Simulation summary

formula	space group	case	method	remark	result
F–V pair (neutral atoms, isolated)	-	pair energy minus the sum of the isolated-atom energies, lowest state found	scalar-relativistic CCSD(T)	not checked against measurements	interaction energy (1 Å apart) 26.93 eV; interaction energy (1.1 Å apart) 14.31 eV; interaction energy (1.2 Å apart) 6.093 eV; interaction energy (1.3 Å apart) 0.971 eV; interaction energy (1.4 Å apart) -2.037 eV; interaction energy (1.5 Å apart) -3.841 eV
CH3NCCH2_ads → CH2CNCH2_ads + H_ads on aluminum-terminated RuAl(100)	-	-	RPBE//rev-vdW-DF2	not checked against measurements	reaction energy (each species adsorbed separately) 0.28 eV
amorphous InZnO_x (In/Zn = 1/2)	-	O atom (bonded to 3 In and 1 Zn; 3.71 Å from the defect) at an O vacancy (charge +2; the missing O was bonded to 4 In; nearest metals In at 2.4 Å, In at 2.4 Å, In at 2.5 Å, In at 2.7 Å and Zn at 3.0 Å)	r2SCAN	such values missed their lab check; a learned potential made the glass; the structure isn't a minimum in HSE06	quadrupole coupling C_Q of ¹⁷O 2.61 MHz; field-gradient asymmetry η 0.68
LaAuAl	No. 62	r2SCAN-relaxed structure, b < c < a	LAK + Boltzmann transport with a constant mean free path	the same calculation in r2SCAN missed its lab check	apparent carrier density from the size of the mean Hall coefficient at 295 K 5.74 ×10²² cm⁻³; Hall mobility at 295 K per nm of mean free path 0.601 cm²/(V s)